Computed values

(1 0 1)-oriented Rb2Bi4Se7 surface [P2_1/m] / DFT-r2SCAN (remark: perhaps lowered by a distortion) / surface energy per unit area: 0.22 J/m^2
Sc2RuSi2 [C2/m] / DFT-r2SCAN / shear modulus: 76 GPa / Young's modulus E: 190 GPa
Pb5Ti5O14 [P1] / r2SCAN+U+rVV10 / bulk modulus B: 96 GPa
(6 0 -1)-oriented Ba3Cu4Sb4 surface [C2/m] / DFT-r2SCAN / E_vac − E_F: 3.91 eV
MgZn2BeO4 [I-42m] / DFT-HSE06 / formation energy from the elements: -2.11 eV/atom
RhBO3 [R-3c] / HSE06 with spin-orbit coupling where it matters, at 300 K / HSE06 electron DOS mass: 3.65 mₑ
(1 1 0)-oriented MgIn2GeN4 surface [Pmn2_1] / DFT-r2SCAN / valence band maximum below the vacuum level: 4.98 eV
RhTi7Si8O28 [C2] / r2SCAN+U / cell volume per atom: 11.0 Å³ per atom
Li2SnI6 [P-31c] / r2SCAN+rVV10 / net magnetic moment μ: 0.00 μ_B/atom
CuSi [Immm], dilute Sb impurity / DFT-r2SCAN / solution energy of Sb: 1.01 eV / solution energy of Sb at the solubility limit: 1.01 eV / Sb solute misfit volume ΔV: 12.3 Å3
MgTeO4 [Cmcm] / DFT-r2SCAN / bulk modulus B: 60 GPa
Co7Pt [Fm-3m] / DFT-r2SCAN / shear modulus: 100 GPa / Young's modulus E: 260 GPa